[r2SCAN] RbTaS3 (space group P63mc): volume = 26.9 Å³/atom